First-principles data

formula & theory & remark & result \\
\hline
chlorine transfer from adsorbed Ta(CH$_{3}$)$_{2}$Cl to the N-terminated ε-TaN(10-11) surface to form adsorbed Ta(CH$_{3}$)$_{2}$ & r2SCAN+rVV10//rev-vdW-DF2 & this method puts whole depositions too far uphill & reaction energy E$_{rxn}$, non-interacting separate adsorbates -0.41 eV \\
gas-phase reaction WCl4 + SiH4 → WHCl3 + SiH3Cl & ωB97M-V//PBE0-D3(BJ) & not checked against measurements; oxidative addition wasn't searched & one-step barrier height in enthalpy at 298 K with respect to the free reactants 77.1 kJ mol⁻¹; Gibbs free energy of activation at 298 K and 1 bar (one step, relative to separated reactants) 117 kJ mol⁻¹; Gibbs free energy of activation at 500 K and 1 bar (one step, relative to separated reactants) 144 kJ mol⁻¹; Gibbs free energy of activation at 700 K and 1 bar (one step, relative to separated reactants) 170 kJ mol⁻¹ \\